formula, system, method, remark, result
reaction Pt(MeCp)(CH3)* → Pt(MeCp)* + CH3* on Pt(111), -, RPBE//rev-vdW-DF2, this method puts whole depositions too far uphill, "reaction energy E_rxn, non-interacting separate adsorbates -0.78 eV"
dissociation of adsorbed MoO(OH)Cl2 into adsorbed MoO2Cl2 and H on Mo(110), -, rev-vdW-DF2, this method puts whole depositions too far uphill, "reaction energy E_rxn, non-interacting separate adsorbates -1.04 eV"
CH2OH(ads) → CHOH(ads) + H(ads) on CoAl(110) with mixed Al/Co termination, -, rev-vdW-DF2, not checked against measurements, "reaction energy E_rxn, non-interacting separate adsorbates -0.32 eV"
H/Si(100)-(2×1) at one H per dimer atom, "reaction Si-H* + Ru(EtCp)(dmpd) → Si-Ru(dmpd)* + EtCpH (with further changes of bonds; Ru(EtCp)(dmpd) = (2,4-dimethylpentadienyl)(ethylcyclopentadienyl)ruthenium), surface cell area 1.18 nm²", r²SCAN+rVV10, not checked against measurements, "final-state energy with products adsorbed, relative to reactants at infinite separation 0.33 eV"
the reaction AlH3(N(CH3)3)* → AlH2(N(CH3)3)* + H* on Al/Ni-terminated NiAl(110), -, r²SCAN+rVV10//rev-vdW-DF2, this method puts whole depositions too far uphill, "reaction energy E_rxn, non-interacting separate adsorbates -0.17 eV"
MoO2N* dissociation to MoO2* and N* on β-Mo2N(001) (Mo/N termination), -, rev-vdW-DF2, this method puts whole depositions too far uphill, "reaction energy E_rxn, non-interacting separate adsorbates -0.50 eV"
the reaction SiHN(CH3)2* → SiN(CH3)2* + H* on Co/Si-terminated CoSi(100), -, rev-vdW-DF2, not checked against measurements, "reaction energy E_rxn, non-interacting separate adsorbates 0.36 eV"
OH-terminated amorphous SiO2 (4.1 OH nm⁻²), "reaction C6H4N3* + H2O → benzotriazole + OH* at a full inhibitor layer of benzotriazole (bound by benzotriazole + OH* → C6H4N3* + H2O; 2.1 per nm²), surface cell area 1.45 nm²", rev-vdW-DF2//r²SCAN+rVV10, r2SCAN+rVV10 missed its lab check on layers' densities and losses; one patch of a glass that a learned potential made; the slab has a lower form, "final-state energy with products adsorbed, relative to reactants at infinite separation -0.92 eV; reaction energy from the separated reactants to the separated products -0.22 eV; ΔE_des (gaseous product) 0.70 eV"
reaction tmeda* + O* → CH3N(CH3)CH2CHN(CH3)CH3* + OH* on Co(0001), tmeda: tetramethylethylenediamine, r²SCAN+rVV10//rev-vdW-DF2, not checked against measurements, "reaction energy E_rxn, non-interacting separate adsorbates -0.15 eV"
clean C54-TiSi2(001), "reaction MoO2Cl2 → MoOCl2* + O* at a full inhibitor layer of ethanol (bound by EtOH → C2H5O* + H*; 5.1 per nm²), surface cell area 1.57 nm²", rev-vdW-DF2//r²SCAN+rVV10, "not checked against measurements; the inhibitors move aside, over an unknown barrier; the slab has a lower form", "final-state energy with products adsorbed, relative to reactants at infinite separation -1.58 eV"
Ta(NH3)I2* decomposition to TaI2* and NH3* over the N-terminated (10-11) facet of epsilon-TaN, -, rev-vdW-DF2, this method puts whole depositions too far uphill, "reaction energy E_rxn, non-interacting separate adsorbates -0.26 eV"
reaction TaCp(CO)* → Ta(CO)* + (Cp)* on Si-terminated TaSi2(10-12), -, RPBE//rev-vdW-DF2, this method puts whole depositions too far uphill; the surface itself rearranges, "reaction energy E_rxn, non-interacting separate adsorbates 1.27 eV"
Langmuir–Hinshelwood step MoBr* + H* → Mo* + HBr* on Si-terminated tetragonal MoSi2(112), -, rev-vdW-DF2, this method puts whole depositions too far uphill, "reaction energy E_rxn, non-interacting separate adsorbates 2.47 eV"
the reaction CH3CH* + O* → CH3C* + OH* on Cu(111), -, optB88-vdW//rev-vdW-DF2, not checked against measurements, "reaction energy E_rxn, non-interacting separate adsorbates -0.37 eV"
the reaction NiCl* → Ni* + Cl* on Ni/Si-terminated NiSi(111), -, rev-vdW-DF2, this method puts whole depositions too far uphill, "reaction energy E_rxn, non-interacting separate adsorbates -0.16 eV"
the reaction Al(N(CH3)2)(acac)* → Al(N(CH3)2)* + acac* on Al-terminated RuAl(100), acac: acetylacetonate, r²SCAN+rVV10//rev-vdW-DF2, this method puts whole depositions too far uphill, "reaction energy E_rxn, non-interacting separate adsorbates 2.00 eV"
a-Si3N4 with an areal density of 4.3 per nm² for NH2 and 4.3 per nm² for NH, "reaction [C5H7O2]* + Mo(PhEt)2 → [C5H7O2]Mo(PhEt)* + PhEt (Mo(PhEt)2 = bis(ethylbenzene)molybdenum) at a full inhibitor layer of acetylacetone (enol) (bound by Hacac + NH2* → C5H7O2* + NH3; 3.4 per nm²), less one molecule per cell,, surface cell area 1.16 nm²", optB88-vdW//r²SCAN+rVV10, not checked against measurements; its edge-sharing tetrahedra may be unusually reactive; one patch of a glass that a learned potential made; the slab has a lower form, reaction energy from the separated reactants to the separated products 0.07 eV
the reaction Ir(cyclo[CH2CH2CHCHCH2CHCHCH])(EtCp)* → Ir(EtCp)* + cyclo[CH2CH2CHCHCH2CHCHCH]* on Al/Ir-terminated IrAl(110), -, rev-vdW-DF2, this method puts whole depositions too far uphill, "reaction energy E_rxn, non-interacting separate adsorbates -0.29 eV"
AlN(10-10) surface terminated by one NH2 per top-layer Al and one H per top-layer N, "reaction N-H* + SiH(NMe2)3 → N-SiH(NMe2)2* + HNMe2 (first ligand exchange), 0.93 nm² supercell", RPBE//r²SCAN+rVV10, not checked against measurements; other bonds change too, "reaction energy from separated reactants to separated products 0.45 eV; reaction energy from separated reactants to adsorbed products, before desorption 0.60 eV; desorption energy of the volatile product -0.15 eV"
CH2CNC(ads) → CH2C(ads) + CN(ads) on Rh(111), -, RPBE//rev-vdW-DF2, not checked against measurements, "reaction energy E_rxn, non-interacting separate adsorbates -0.50 eV"
Ru(0001) + 1.0 Cl nm⁻² (terrace), "etch step *RuO3 + *Cl → RuO3Cl(g) (the Ru is an adatom, and takes Cl from the terrace), 1.01 nm² supercell", r²SCAN+rVV10, not checked against measurements; the open-shell product is less sure, net reaction energy after product desorption 6.87 eV
reaction Ni(CH2CHCH2)* → Ni* + CH2CHCH2* on Ni-terminated δ-Ni2Si(100) (axes b < a < c), -, r²SCAN+rVV10//rev-vdW-DF2, this method puts whole depositions too far uphill, "reaction energy E_rxn, non-interacting separate adsorbates 0.21 eV"
conversion of adsorbed Al(CH3)3F and adsorbed TiF3 into adsorbed Al(CH3)2F and adsorbed Ti(CH3)F3 on Al-terminated Al3Ti(110), -, RPBE//rev-vdW-DF2, this method puts whole depositions too far uphill, "reaction energy E_rxn, non-interacting separate adsorbates -0.64 eV"
clean (100) surface of TiN, "reaction MoCl5 → MoCl4* + Cl* at a full inhibitor layer of HCOOH (bound by HCOOH → CHO2* + ½ H2; 5.6 per nm²), surface cell area 1.78 nm²", r²SCAN+rVV10, "not checked against measurements; a product has no bond to the surface, and might desorb", "final-state energy with products adsorbed, relative to reactants at infinite separation 0.15 eV"
reaction Ir(CH2CHCHCH2)(Cp)* → Ir(CH2CHCHCH2)* + (Cp)* on Ir(211), -, r²SCAN+rVV10//rev-vdW-DF2, this method puts whole depositions too far uphill, "reaction energy E_rxn, non-interacting separate adsorbates -1.92 eV"
reaction CH2NH* → CH2N* + H* on Si-terminated ZrSi2(021) (axes c < a < b), -, RPBE//rev-vdW-DF2, not checked against measurements, "reaction energy E_rxn, non-interacting separate adsorbates -0.22 eV"
the reaction CH2CH* → C2H2* + H* on Al-terminated θ-CuAl2(001), -, rev-vdW-DF2, not checked against measurements, "reaction energy E_rxn, non-interacting separate adsorbates 0.85 eV"
amorphous phase of Al2SiO5, "reaction Si-O + NH3 → Si-NH2 + H-O of one molecule with one Si-O bond, for cleavage of an individual 1.57 Å Si–O bond chosen for a low-lying transition state, target Si bearing 4 O, departing O shared by 1 Si and 1 Al, bridging angle 147°", PBE0-D3(BJ) on r²SCAN+rVV10 geometries, the same calculation in r2SCAN+rVV10 missed its lab check on reaction energies; a learned potential made the glass; other bonds change too; the search is unsure in glasses with a metal; the attacked bond doesn't fully break, product-state energy with the free molecule plus empty glass as the zero of energy (negative = more stable) 0.10 eV
"H-covered Si0.5Ge0.5(001)-2×1, strained to the lattice of Si (−2.0%)", "reaction H(g) + H* → H2(g) (abstraction by a radical) at a surface Si atom, 2.36 nm² cell", RPBE//r²SCAN+rVV10, not checked against measurements; one random arrangement of the alloy, "reaction energy from separated reactants to separated products -1.22 eV; reaction energy from separated reactants to adsorbed products, before desorption -1.22 eV; desorption energy of the volatile product 0.00 eV"
scission of surface-bound SiH3CH3 into surface-bound CH3 and SiH3 on the Si/Ti termination of Ti5Si3(0001), -, r²SCAN+rVV10//rev-vdW-DF2, "not checked against measurements; run without spin, with rev-vdW-DF2's change with spin added; the program warned about an electronic state", "reaction energy E_rxn, non-interacting separate adsorbates -0.60 eV"
the reaction Mo(C6H6)2* → Mo(C6H6)* + C6H6* on Si-terminated Mo3Si(110), -, r²SCAN+rVV10//rev-vdW-DF2, this method puts whole depositions too far uphill, "reaction energy E_rxn, non-interacting separate adsorbates -2.22 eV"
hydrogenated amorphous silicon carbonitride (SiCN:H) with 21% H (modelled as Si46N32C26H28), "reaction Si-N + HF → Si-F + H-N of one molecule with one Si-N bond, lowest found in a search over such bonds", r²SCAN on r²SCAN+rVV10 geometries, the same calculation in r2SCAN+rVV10 missed its lab check on reaction energies; the glass is a bond-switching model; this glass's gap and easiest reactions may be those of defects, product-state energy with the free molecule plus empty glass as the zero of energy (negative = more stable) -2.04 eV